the acid dissociation [TaF4(OH)(H2O)] ⇌ [TaF4(OH)2]⁻ + H⁺ in water was studied in ωB97M-V/C-PCM//B3LYP-D4 with no outer waters and a literature proton hydration energy (remark: the same calculation in ωB97M-V/SMD missed its lab check), where its acidity constant pK_a at 25 °C equals -5.5.
Within LC-ωPBE-D3(BJ)/SMD//B3LYP-D4 with no outer waters and a literature proton hydration energy, the aqueous equilibrium [Fe(NH3)(H2O)5]²⁺ ⇌ [Fe(NH3)(OH)(H2O)3]⁺ + H2O + H⁺ (remark: the same calculation in ωB97M-V/SMD missed its lab check; the method's mean absolute error on like measurements is 4.1 log units) is found to have an acidity constant pK_a at 25 °C of 9.1.
Within ωB97M-V/C-PCM//B3LYP-D4 with no outer waters and a literature proton hydration energy, the acid–base equilibrium [Al(C4H5O6)(H2O)4]²⁺ ⇌ H⁺ + [Al(C4H4O6)(H2O)4]⁺ in aqueous medium (ligand, in any protonation state: L-tartrate) (remark: the same calculation in ωB97M-V/SMD missed its lab check) is found to have an acidity constant pK_a at 25 °C of -9.8.
the loss of H⁺ from the C7H6NO4⁺ cation to give neutral C7H5NO4 in water (ligand, in any protonation state: dipicolinate) was studied in r2SCAN-D4/SMD//B3LYP-D4 with 12 explicit outer waters (remark: the method's mean absolute error on like measurements is 2.0 log units), where its acidity constant pK_a at 25 °C equals 0.2.
Within r2SCAN-D4/SMD//B3LYP-D4 with 12 explicit outer waters, the acid dissociation [Sb(OH)5(H2O)] ⇌ [Sb(OH)6]⁻ + H⁺ in water (remark: the same calculation in ωB97M-V/SMD missed its lab check; the method's mean absolute error on like measurements is 2.6 log units) is found to have an acidity constant pK_a at 25 °C of 2.7.
Within DLPNO-CCSD(T)/CBS//B3LYP-D4 plus ωB97M-V/SMD solvation with no outer waters and a literature proton hydration energy, the acid–base equilibrium [Y(HO2)(H2O)6]²⁺ ⇌ H⁺ + [Y(HO2)(OH)(H2O)5]⁺ in aqueous medium (ligand, in any protonation state: peroxide) (remark: the same calculation in ωB97M-V/SMD missed its lab check; the method's mean absolute error on like measurements is 4.4 log units) is found to have an acidity constant pK_a at 25 °C of 10.1.
the acid–base equilibrium [In(NH2OH)(H2O)5]³⁺ ⇌ H⁺ + [In(NH2OH)(OH)(H2O)4]²⁺ in aqueous medium (ligand, in any protonation state: hydroxylamine) was studied in DLPNO-CCSD(T)/CBS//B3LYP-D4 plus ωB97M-V/SMD solvation with no outer waters and a literature proton hydration energy (remark: the same calculation in ωB97M-V/SMD missed its lab check; the method's mean absolute error on like measurements is 4.4 log units), where its acidity constant pK_a at 25 °C equals -1.3.
the acid dissociation [Co(C4H4O6)(H2O)3] ⇌ [Co(C4H3O6)(H2O)3]⁻ + H⁺ in water (ligand, in any protonation state: L-tartrate) was studied in r2SCAN-D4/SMD//B3LYP-D4 with no outer waters and a literature proton hydration energy (remark: the same calculation in ωB97M-V/SMD missed its lab check; the method's mean absolute error on like measurements is 4.0 log units), where its acidity constant pK_a at 25 °C equals 10.7.
the acid–base equilibrium [Cr(NH3)(H2O)5]³⁺ ⇌ H⁺ + [Cr(NH3)(OH)(H2O)4]²⁺ in aqueous medium was studied in LC-ωPBE-D3(BJ)/SMD//B3LYP-D4 with no outer waters and a literature proton hydration energy (remark: the same calculation in ωB97M-V/SMD missed its lab check; the method's mean absolute error on like measurements is 4.1 log units), where its acidity constant pK_a at 25 °C equals -1.6.
the acid dissociation [Ta(HPO4)(OH)3(H2O)2] ⇌ [Ta(HPO4)(OH)4(H2O)]⁻ + H⁺ in water (ligand, in any protonation state: phosphate) was studied in DLPNO-CCSD(T)/CBS//B3LYP-D4 plus ωB97M-V/SMD solvation with no outer waters and a literature proton hydration energy (remark: the same calculation in ωB97M-V/SMD missed its lab check; the method's mean absolute error on like measurements is 4.4 log units), where its acidity constant pK_a at 25 °C equals 1.7.
the formation of neutral [Au(OH)(H2O)] and H⁺ from the [Au(H2O)2]⁺ cation in water was studied in LC-ωPBE-D3(BJ)/SMD//B3LYP-D4 with no outer waters and a literature proton hydration energy (remark: the same calculation in ωB97M-V/SMD missed its lab check; the method's mean absolute error on like measurements is 4.1 log units), where its acidity constant pK_a at 25 °C equals 4.1.
the formation of neutral [FeCl(OH)(H2O)4] and H⁺ from the [FeCl(H2O)5]⁺ cation in water was studied in ωB97M-V/C-PCM//B3LYP-D4 with no outer waters and a literature proton hydration energy (remark: the same calculation in ωB97M-V/SMD missed its lab check), where its acidity constant pK_a at 25 °C equals 8.9.
aqueous dissociation ([Cu(NH2OH)(H2O)5]^2+ = [Cu(NH2OH)(OH)(H2O)3]^+ + H2O + H^+) (ligand, in any protonation state: hydroxylamine) was studied in ωB97M-V/C-PCM//B3LYP-D4 with no outer waters and a literature proton hydration energy (remark: the same calculation in ωB97M-V/SMD missed its lab check), where its acidity constant pK_a at 25 °C equals 0.4.
the conversion of [ReO3F(H2O)2] to [ReO3F(OH)]⁻ in water by H⁺ dissociation coupled with H2O elimination was studied in r2SCAN-D4/SMD//B3LYP-D4 with 12 explicit outer waters (remark: the same calculation in ωB97M-V/SMD missed its lab check; the method's mean absolute error on like measurements is 2.6 log units), where its acidity constant pK_a at 25 °C equals 4.3.
the aqueous equilibrium [Hf(OH)(H2O)7]³⁺ ⇌ [Hf(OH)2(H2O)6]²⁺ + H⁺ was studied in ωB97M-V/C-PCM//B3LYP-D4 with no outer waters and a literature proton hydration energy (remark: the same calculation in ωB97M-V/SMD missed its lab check), where its acidity constant pK_a at 25 °C equals -8.8.
the acid–base equilibrium [Ga(OH)(H2O)5]²⁺ ⇌ H⁺ + [Ga(OH)2(H2O)4]⁺ in aqueous medium was studied in ωB97M-V/SMD//B3LYP-D4 with no outer waters and a literature proton hydration energy (remark: this method missed its lab check; the method's mean absolute error on like measurements is 4.1 log units), where its acidity constant pK_a at 25 °C equals -1.5 and its standard reaction Gibbs energy at 25 °C equals -8.4 kJ/mol.